DFT results

At the PBEsol level, a Cr monomer on bare InAs(110) (remark: the same calculation in r2SCAN+rVV10 missed its lab check on barriers; the adatom is metastable, as it's lower once it enters or rearranges the surface; it may sink or react before it hops; it lies within the top layers, so is no ordinary adatom; the saddle lies beneath the surface) shows an activation energy for surface diffusion by hopping, second-lowest-barrier direction of 0.569 eV.